Calculated properties

We ran HSE on a defect pair of C at a substitutional site and an interstitial N atom in elemental silicon-I (charge 0, spin 1/2, about C1 symmetry, nucleus: Si with 1 N at 1.73 Å, 1 C at 1.91 Å and 1 Si at 2.37 Å, with the most spin) (remark: the isotropic part lacks core polarization) and found that its isotropic ²⁹Si hyperfine coupling a is -243 MHz and its axial ²⁹Si hyperfine coupling b (A∥ = a + 2b) is -48.5 MHz. We ran r²SCAN on a Na substitutional on Ta in B-ditantalum pentoxide (remark: a lower state may be missing; the spin is unsure) and found that its unpaired electrons (charge +3) is 1. We ran r2SCAN+rVV10 on tetragonal (P4mm) BaTiO3(001) sandwiched between short-circuited Rh(001) electrodes (17 cation planes thick, ending in TiO2, fcc Rh strained to fit the film, abrupt single-domain model) (remark: the same calculation in HSE06 missed its lab check; carriers spilled into the film in r2SCAN+rVV10, so barriers and fields reflect a pinned band edge, not the interface) and found that its electron barrier (interface that the polarization points away from) is 0.35 eV, its electron barrier (interface that the polarization points toward) is -0.30 eV, its hole barrier (interface that the polarization points away from) is 1.87 eV and its hole barrier (interface that the polarization points toward) is 2.51 eV. We ran HSE06 on r2SCAN geometries on a Zn atom (bonded to 4 O; 3.31 Å from the defect) at an O vacancy holding one H (charge -1; as H on metal; the missing O was bonded to 2 In, 1 Ga and 1 Zn; nearest metals In at 2.1 Å, Ga at 2.1 Å, Zn at 2.2 Å, In at 2.3 Å and Zn at 3.3 Å) in InGaZnO4 in the amorphous phase (remark: such values missed their lab check; a learned potential made the glass; it may ionize in a larger cell; metals trap two of the electrons, and in HSE06 such forms are almost never as stable as charge +1; the sign means little, as η is near 1) and found that its quadrupole coupling C_Q of ⁶⁷Zn is -18.0 MHz. We ran RPBE on Cl substituting for Co at the coincidence interface of B20 CoSi(001) with Ta-terminated WC-type TaN(0001) (1 solute per 1.54 nm², 8:21 surface unit cell match, twist angle 0°, TaN strain -0.5% and -1.5%) (remark: not checked against measurements; an idealized interface, with no sites tried inside the TaN; the interface was relaxed in a higher electronic state) and found that its segregation energy from a substitutional site in bulk CoSi (negative if bound) (most stable site) is -2.93 eV. When wurtzite AlN with C replacing N at the 180° domain wall on (11-20) (a-plane (armchair) inversion domain boundary, q = -1, one defect in every 107 Å² of boundary, no bowing during motion) is calculated with r2SCAN on r2SCAN+rVV10 geometries (remark: not checked against measurements), the barrier for the same area of wall without the defect is 2.048 eV. We ran DD-r2SCAN on a Li substitutional on Hf in monoclinic hafnium(IV) oxide (spin state with total moment 3 μB for defect charge +2 and 2 μB for defect charge +1) (remark: the same atoms are lower as another defect; the spin is unsure; such values missed their lab check) and found that its vertical emission energy if radiative (electron capture at charge +2) is 4.49 eV. When GaN in the flat-layer P6_3/mmc-type hexagonal structure (planarity imposed), with Zn on 8.33% and Si on 8.33% of cation sites (no applied stress, one SQS realization with cell contents Ga40Zn4Si4N48) is calculated with r2SCAN+rVV10, the effective coordination number of Ga is 3.6, the mean bond length of Ga is 1.943 Å, the effective coordination number of Zn is 3.3, the mean bond length of Zn is 1.972 Å, the effective coordination number of Si is 4.1 and the mean bond length of Si is 1.828 Å. We ran rev-vdW-DF2 on CH3 adsorbed on Si-terminated C54-TiSi2(111) (remark: this method missed its lab check) and found that its adsorption energy (negative if bound) is -2.18 eV and its formation energy (against CH4(g) and H2(g)) is 0.28 eV. When 6.25% Ce-substituted polar orthorhombic ZrO2 (Pca21) with layer-by-layer dopant filling of adjacent cation planes normal to b (σ = 0, Zr30Ce2O64 supercell) is calculated with r2SCAN+rVV10, the effective coordination number of Ce is 6.8, the mean bond length of Ce is 2.268 Å, the effective coordination number of Zr is 6.7, the mean bond length of Zr is 2.149 Å, the effective coordination number of O is 3.4 and the mean bond length of O is 2.153 Å. We ran r2SCAN+rVV10 on the reaction H* + H* → H2(g) (recombinative desorption) at neighbouring atoms of two dimers in one row (Si-H and C-H) on H-covered Si(001)-2×1 (2.36 nm² cell) (remark: not checked against measurements) and found that its reaction energy (to the separated products) is 2.74 eV, its reaction energy (to the adsorbed products, before desorption) is 2.69 eV and its desorption energy of the gaseous product is 0.05 eV. When gaseous ReF3 (name: rhenium trifluoride) is calculated with binary-encounter-Bethe (BEB) theory on Hartree-Fock orbitals with an ωB97M-V threshold (remark: not checked against measurements; Hartree-Fock's electronic state may differ from DFT's), the peak total electron-impact ionization cross section is 7.12 Å² and the electron energy at the peak of the ionization cross section is 106 eV. When TaH2 (space group Fm-3m) is calculated with r²SCAN, the lattice constant a is 4.511 Å. When an ordered monolayer of the carboxylic acid C9H18O2 (R-COOH → RCOO* + ½ H2, R = octyl) on unmodified tungsten (110) (4.04 molecules/nm², 2 per cell) is calculated with rev-vdW-DF2 (remark: this kind of calculation missed its lab check; such tilts were far too large; a carboxylate has bent over, and binds through its carbon too), the mean tilt of the tails from the surface normal is 45 degrees. When CH3Br on Si-terminated Mo3Si(110) is calculated with r2SCAN+rVV10//rev-vdW-DF2 (remark: the same calculation in rev-vdW-DF2 missed its lab check on binding energies), the harmonic free energy of adsorption at 10 Pa (200 °C) is 0.48 eV, the harmonic free energy of adsorption at 10 Pa (300 °C) is 0.70 eV and the harmonic free energy of adsorption at 10 Pa (400 °C) is 0.92 eV. When gaseous YHEt2 (name: diethylhydridoyttrium) is calculated with ωB97X-D3(BJ), the zero-point energy is 3.532 eV.